At the HSE level, KHBr2 [I4/mcm, no. 140] (+3% shear deformation between [001] and [100]) shows a calculated band gap of 5.55 eV.
At the MACE-MPA-0 (machine-learned potential) level, BaBiN3 [Pm-3m] shows a modulus of rigidity (Hill average) of 41.69 GPa, a polycrystalline Young's modulus (Hill) of 105.1 GPa, a c11 of 157.1 GPa, a c12 of 31.05 GPa, a c44 of 31.43 GPa and a VRH Poisson's ratio of 0.260.
According to WC, AgLiWO4 [I-4] has an electron band mass of 0.68 mₑ.
At the GGA-PBEsol level, URh2Sn2 [I4/mmm, no. 139] (remark: not the ground state) shows a magnetic moment per atom of 0.00 Bohr magnetons per atom.
At the HSE level, CuSnSb2 [I-42d, no. 122] ((001) in-plane biaxial strain of -0.75%) shows a calculated band gap of 0.00 eV.
At the GGA-PBEsol level, Ba6Zn2AgIn3 [Immm, no. 71] shows a density of states within about 0.4 eV of the Fermi energy of 0.763 states/eV per atom.
According to r²SCAN, IrSbS [P21/c, no. 14] has an electron band mass of 0.68 mₑ.
At the GGA-PBEsol level, Sc4Ru [R-3m, no. 166] (remark: without LO-TO splitting) shows a highest Γ-point phonon frequency of 272 1/cm.
At the LDA level, boron nitride [Fmm2, no. 42] (+1.5% shear deformation between [100] and [010]) shows a harmonic average of the effective mass of holes over crystal directions of 0.894 mₑ, an elastic strain energy of 0.087 meV/atom and a shear stress of 0.215 GPa.
At the GGA-PBEsol level, CoPd4Ni2Cu [P4mm] shows a ρ_calc of 10.84 g/cm³, an average nearest-neighbor distance ⟨d_NN⟩ of 2.590 Å, a unit-cell edge length a of 2.671 Å, a cell length c of 14.29 Å and an avg. NN distance at the Pd site (12 neighbors) of 2.623 Å.
According to GGA-PBEsol, GdY3Ti4O12 [Pm] (remark: not the ground state) has an avg. NN distance at the Ti site (6 neighbors) of 2.015 Å.
At the GGA-PBEsol level, Ge4Si5C3 [Pm, no. 6] (external pressure of 12 GPa) shows an average volume per atom of 14.3 Å³ per atom.
According to HSE, Ga2Al4P5As [P3m1, no. 156] ((0001) in-plane biaxial strain of -4.5%) has a unit-cell edge length a of 3.714 Å, a cell length c of 19.49 Å, a ρ_calc of 3.403 g/cm³, an average nearest-neighbor distance ⟨d_NN⟩ of 2.318 Å, a min. Al–1NN distance of 2.311 Å and a longest Al bond length in the first coordination shell of 2.359 Å.
According to r²SCAN, Zr3TaC2 [C2/m, no. 12] has a ρ_calc of 8.124 g/cm³, an average nearest-neighbor distance ⟨d_NN⟩ of 2.214 Å, a unit-cell edge length a of 11.34 Å, a b lattice parameter of 6.590 Å, a cell length c of 5.537 Å and a conventional unit-cell parameter β of 108.9 degrees.
According to HSE12s, GeBi4Se7 [P-3m1, no. 164] has a calculated direct band gap of 0.824 eV.
According to r²SCAN, Pd6NiBi [P4/mmm, no. 123] (ε_[001] = -1%, uniaxial) has a calculated band gap of 0.00 eV.